DFT results

Within r2SCAN meta-GGA, NaP5 (Pnma, orthorhombic) is found to have an enthalpy of formation of -0.2 eV atom⁻¹.
RbSnCl2F (P21/m, monoclinic) was studied in r2SCAN+rVV10, where its closest Sn–F contact distance equals 2.04 Å, its closest Sn–Cl contact distance equals 2.83 Å and its closest Rb–F contact distance equals 2.84 Å.
Ga9As8N (P31m, trigonal) was studied in r2SCAN meta-GGA, where its closest Ga–N contact distance equals 2.05 Å and its closest Ga–As contact distance equals 2.40 Å.
Hf3P (P42/n) was studied in r2SCAN meta-GGA, where its enthalpy of formation equals -0.9 eV atom⁻¹.
Within r2SCAN+U, Sr6FeTi3O14 (P4mm) is found to have an electron occupation of the 3d subshell per iron atom of 5.6, a Fe 3d-band center vs. E_F (occupied states) of -6.27 eV, an electron occupation of the 3d subshell per titanium atom of 1.9, a Ti 3d-band center vs. E_F (occupied states) of -3.97 eV, an electron occupation of the 2p subshell per oxygen atom of 5.1 and an O 2p-band center vs. E_F (occupied states) of -2.80 eV.
Sm4Si2O7Se3 (I41/amd, tetragonal) was studied in r2SCAN meta-GGA, where its avg. Bader charge (Sm) equals 2.11 e, its avg. Bader charge (Si) equals 3.31 e, its avg. Bader charge (O) equals -1.61 e and its avg. Bader charge (Se) equals -1.26 e.
Within r2SCAN shifted to the HSE06 gap, YScO3 (Ibca, orthorhombic) is found to have a direct absorption onset at α = 1 μm⁻¹ of 5.72 eV, a calculated absorption edge offset above E_g of 0.10 eV, a direct absorption onset at α = 10 μm⁻¹ of 6.30 eV, an α at 589 nm (direct transitions only) of 0.00 per μm and a maximum theoretical PV efficiency for a 0.5-micrometer-thick absorber (direct absorption only) of 0.0 %.
C12H4N2S2 (P-1, triclinic) was studied in r2SCAN+rVV10, where its CBM effective mass equals 2.00 m₀.